DFT results

Within r2SCAN+rVV10, the reaction Hf(NMe2)4 → HfC8H24N4(H)* (in which the surface's O-H bond parts, with what it took from the surface in brackets; Hf(NMe2)4 = tetrakis(dimethylamido)hafnium) at a full inhibitor layer of trimethoxy(propyl)silane (bound by Si(nPr)(OMe)3 + H* → SiC5H13O2* + CH4O; 2.5 per nm²), less one molecule per cell, on amorphous HfO2 with 6.7 OH per nm² (1.19 nm² cell) (remark: one patch of a glass that a learned potential made) is found to have an interatomic distance between the reacting nitrogen and hydrogen atoms at the transition state of 1.48 Å and an interatomic distance between the reacting oxygen and hydrogen atoms at the transition state of 1.10 Å.